First-principles data

compound, symmetry, system, theory, result
NbSe2, -, "neutral Nb vacancy in a sheet, 36-atom cell", GGA-PBE, N(E) within ~0.4 eV of E_F 0.491 states/eV per atom
ScInN2, P4/mmm, "(110) surface, 4.6 Å film", r²SCAN, calculated electronic band gap 0.25 eV